PBE (five facets) gives the ZrRu (B2) structure at a richness in ruthenium of 0 a mean surface stress of 1.39 N/m.